Simulation summary

compound  space group  system  theory  remark  result
6H-silicon carbide  P6_3mc, no. 186  Ru_Si center (site 2 of 3), 1 in 24  DFT-r2SCAN  -  lattice parameter along the a axis 3.089 Å; unit cell dimension c 15.17 Å; average nearest-neighbor distance at the 4-coordinate dopant site 1.982 Å; relative change in volume per atom 1.121 %
As4Ca4CsKRb2  I4mm, no. 107  -  DFT-r2SCAN  -  E_f -1.0 eV atom⁻¹
Ge4PdPt2  R-3m, no. 166  (11-20) slab, 6.0 Å film  r2SCAN+SOC  -  WF 4.7 eV
RuSn3Y  I4mm, no. 107  (100) slab, 9.3 Å film  DFT-r2SCAN  doubtful: the cells may differ in a second way, such as a distortion that only some of them made, so their differences needn't come from the stated change  WF 4.3 eV
CGe8Sn5  Cm, no. 8  V_Ge⁰ center (site 7 of 8), 42-atom cell, from the pure elements  PET-MAD-S 1.6 (machine-learned potential)  -  ΔEf 1.9 eV
C3Nb3Ta2V  P3m1, no. 156  -  r2SCAN+SOC  -  density of states N(E) averaged over approximately EF ± 0.4 eV 0.372 states/eV per atom
PdRh5  P4/mmm, no. 123  (110) slab, 7.6 Å film  DFT-HSE06  doubtful: it includes the strain energy of another functional's geometry  surface energy 2.5 J/m^2
CN3Nb4Ta4  P3m1, no. 156  V_N⁰ center (site 2 of 3), 48-atom cell, from the pure elements  DFT-r2SCAN  -  ΔEf 3.2 eV
As3PS3Y8  R-3m, no. 166  P_S⁰ center, 30-atom cell  DFT-r2SCAN  -  average outward relaxation of the first-neighbor shell around the defect -0.024 Å; maximum atomic displacement in the host lattice 0.034 Å
Y4Si3GeO14  P21  -  DFT-HSE06  -  θD^el 562.3 K
AuMgY2  P4/mmm, no. 123  (110) slab, 5.2 Å film  DFT-HSE06  -  calculated energy gap 0.0 eV
Ga3PdSc4  Pmm2, no. 25  Nb_Sc center (next to 7 Ga), 1 in 16  DFT-PBEsol  -  substitution energy E_sub 1.0 eV
Cd3SSe2  P6_3mc, no. 186  (10-10) slab, 7.3 Å film  DFT-PBEsol  -  surface energy 0.3 J/m^2
CaMgY2  P4/mmm, no. 123  -  DFT-r2SCAN  -  volume 33 Å3/atom
IrRhZnGa  F-43m  -  DFT-PBEsol  -  volume 13 Å3/atom
CuSbSe  Pnma  (010) surface, 6.1 Å film  DFT-PBEsol  -  surface energy 0.3 J/m^2